First-principles data

regular Si-Si bond near the nitrided SiO2/Si(001) interface, depth 1.1 Å in Si (interface 2), 1 O + 3 Si coordination by HSE06 hybrid DFT (remark: one site in one model) → shortest distance across the site, Si-Si (charge state 0) 2.34 Å
Al diffusion along the Si-terminated 3C-SiC(111)/Rh(111) coincidence interface, commensurate 4:3 interface supercell, rotated 30°, SiC strained 0.7%/0.7% by DFT (PBEsol) (remark: the same calculation in r2SCAN missed its lab check; an idealized interface) → migration barrier of the pair of substitutional Al and a vacancy on Rh sites (along [-101]) 1.78 eV, migration barrier of the pair of substitutional Al and a vacancy on Rh sites (along [1-21]) 1.78 eV
α-alumina (No. 167), Si atom occupying an Al lattice site complexed with a Ge atom occupying an Al lattice site (SiAl–GeAl), charge -1, spin 1/2, about C3 symmetry, nucleus: Al with 6 O at 1.87 to 2.07 Å, 2.87 Å from the atom with the most spin by PBEsol on HSE06 geometries (remark: this charge is never the stable one; the isotropic part lacks core polarization) → isotropic ²⁷Al hyperfine coupling a 64.5 MHz, axial ²⁷Al hyperfine coupling b (A∥ = a + 2b) 5.62 MHz
amorphous phase of In-Ga-Zn-O with 1:4:1 cation stoichiometry, O atom (bonded to 2 Ga at 1.85 to 1.88 Å), defect-free quenched configuration #7 by r2SCAN with semicore states (remark: such values missed their lab check; a learned potential made the glass) → quadrupole coupling C_Q of ¹⁷O 5.83 MHz
gaseous RuClBr, name: bromochlororuthenium by G0W0@ωB97X-D3(BJ)//ωB97X-D3(BJ) (remark: not checked against measurements) → binding energy of occupied level 7 (counted from the highest, with levels of like energy grouped) 12.0 eV, binding energy of occupied level 8 (counted from the highest, with levels of like energy grouped) 12.0 eV, binding energy of occupied level 9 (counted from the highest, with levels of like energy grouped) 12.8 eV, binding energy of occupied level 10 (counted from the highest, with levels of like energy grouped) 13.5 eV, binding energy of occupied level 11 (counted from the highest, with levels of like energy grouped) 13.8 eV, binding energy of occupied level 12 (counted from the highest, with levels of like energy grouped) 14.8 eV
oxygen vacancy near the interface between Al2O3 and In-terminated InP(001), 0.1 Å into the amorphous Al2O3 from interface 1, the upper cation-terminated (001) face of InP against Al2O3, at a site bonded to 1 Al + 2 In by r2SCAN meta-GGA (remark: one site in one model; includes a wider rearrangement of the stack; not converged with the cell's size; a charge may be bound only by the small cell; the same calculation in HSE06 missed its lab check) → effective correlation energy U (charge 0) 1.45 eV
diamond-cubic germanium (No. 227), substitutional Ta atom (TaGe) by HSE06 hybrid DFT (remark: an unsure finite-size correction; unreliable, as a larger cell changes the relaxation energy greatly; this method missed its lab check on levels) → relaxation energy (electron capture at charge 0) 0.09 eV, mean phonon energy (electron capture at charge 0) 22 meV
cubic yttrium oxide (No. 206), Si atom occupying an Y lattice site complexed with a N atom occupying an O lattice site (SiY–NO), charge +4, C1 symmetry, atom: the defect's N, with 2 O, 1 Si and 2 Y as neighbours by r2SCAN meta-GGA → single-atom (Einstein) wavenumber (stiffest axis, with all other atoms held) 818 cm-1, single-atom (Einstein) wavenumber (middle axis, with all other atoms held) 559 cm-1, single-atom (Einstein) wavenumber (softest axis, with all other atoms held) 531 cm-1
a-Ga-Zn-O (cation ratio Ga:Zn = 5:1), O atom (neighbours Ga at 1.83 Å (which has 4 O), Ga at 1.92 Å (4 O), Ga at 1.96 Å (5 O), Zn at 2.39 Å (5 O); 3.71 Å from the defect) at an O vacancy (charge +2; the missing O was bonded to 3 Ga; nearest metals Ga at 1.9 Å, Ga at 2.6 Å, Ga at 2.8 Å, Ga at 3.0 Å and Ga at 3.0 Å) by r2SCAN meta-GGA (remark: not checked against measurements; a learned potential made the glass; includes a lasting rearrangement of the glass; without the cell's charged background, about 0.2 eV higher per unit of positive charge; with the core hole its sign may differ) → initial-state O 1s binding-energy shift (relative to its element's mean in the defect-free film) 0.39 eV, initial-state O 1s binding-energy shift (relative to the same atom without the defect) 0.97 eV
Zn in fcc Ir (at the Σ3 (112)[1-10] STGB), substitutional (Ir replaced), solute loading 2.76 atoms per nm² by PBEsol + Landauer transport (remark: the same calculation in r2SCAN missed its lab check on pure metals' clean boundaries; may not be converged) → specific resistance added to the clean boundary's 0.208 fΩ m², specific resistance 0.771 fΩ m², mean electron reflection probability 60.8 %, Landauer conductance per area 0.7888 ×10¹⁵ S/m²
vacant O site near the interface of SiO2 on 4H-SiC (0001) and (000-1), depth 5.0 Å in a-SiO2 from interface 1, on Si-face 4H-SiC (0001) by HSE06 hybrid DFT (remark: one site in one model; one charge is only metastable; this method missed its lab check) → transition level above valence band of 4H-SiC (+2/0) -0.02 eV, transition level above valence band of 4H-SiC (+1/0) -0.62 eV
Al3Ti (I4/mmm), randomly placed interstitial N atoms, D022 structure, 6.2 per 100 lattice sites by DFT (PBEsol) → root-mean-square displacement of the atoms from their lattice sites 0.06 Å, largest principal strain against the perfect crystal at equal volume (in any cell, uncertain by up to 2 points) 1.3 %, mean number of Al neighbors of an interstitial 4, mean number of Ti neighbors of an interstitial 2
the aqueous cleavage of the Sn-O bond of Sn(OH)3-OSn(OH)3 (a cluster model of SnO2) by HF2⁻, 2 further explicit waters, etchant at 1 mol/L, an alternative to the lowest path found, a path on which the metal first binds the new group by ωB97M-V/C-PCM//B3LYP-D4 (remark: this method missed its lab check; the metal has fewer neighbors than in many solids, so may react far more easily than its film; the metal may hold too few waters; ωB97M-V's barriers on metals are below measured ones; forms with a further bridge, which can be much lower, were left out) → Gibbs energy barrier at 25 °C (largest rise from the reactants or any minimum reached first) 53.0 kJ/mol
AlN(10-10), with one NH2 on each top Al and one H on each top N, band of the rock of NH2 bonded to Al (6 modes per cell) at the reacting site before the step N-H* + MoO2Cl2 → N-MoO2Cl* + HCl, 0.9 nm² cell by r2SCAN+rVV10 (remark: not checked against measurements) → infrared intensity (per cell, field normal to the surface) 12 km/mol
the reaction Mo((CH3)3CN)2Cl2* → Mo((CH3)3CN)2Cl* + Cl* on Mo(110) precovered with 24.0 B per nm², 1.75 nm² cell by RPBE//rev-vdW-DF2 (remark: the barrier may be far too high, as the path may not begin at the reactant's lowest pose; the search may have missed a lower arrangement of the layer; no saddle was found on the path) → energy of the proposed path's top relative to the gas-phase reactant 0.64 eV
O vacancy decorated with 2 H near the interface of Al2O3 on an Ga-terminated GaAs(001) substrate, 0.1 Å into the amorphous Al2O3 from interface 1, the upper cation-terminated (001) face of GaAs against Al2O3 by r2SCAN meta-GGA (remark: one site in one model; includes a wider rearrangement of the stack; a lower structure may be missing; the passivant doesn't stay bonded at the defect; not checked against measurements) → binding energy (positive if bound) relative to 2 free H atoms (Fermi level at the VBM of GaAs) 3.97 eV